Simulation summary

Crystal; Space group; Case; Functional; Result
HoPd5Si; P4/mmm; -; r²SCAN; "mass per unit volume 10.63 g/cc; energy above the convex hull of competing phases -15 meV/atom; density of states at the Fermi level 0.14 per eV per atom"
BaPtGa3; Cmcm; -; r²SCAN+rVV10; cell volume per atom 21.3 Å^3/atom
Sc3MgCo2; P4/mmm, #123; -; r²SCAN; incompressibility 72 GPa
LaPdCd2; Cmcm; (112) surface; r²SCAN; workfunction 3.58 eV
CaVF5; C2/c, #15; -; r²SCAN; magnetic moment 0.00 μB/atom
NpH3CPO5; P-1, #2; -; HSE06; theoretical bandgap energy 3.68 eV
BeCdGe2P4; I-4, #82; -; a search for surface states (r²SCAN); "theoretical in-gap extent of unoccupied surface states below the bulk CBM 0.00 eV; theoretical extent of occupied surface states into the band gap 0.05 eV; theoretical portion of the bandgap spanned by surface states 0.05 eV"
Cu4CdZnGe2S8; P-42m, #111; -; r²SCAN; magnetic moment 0.00 μB/atom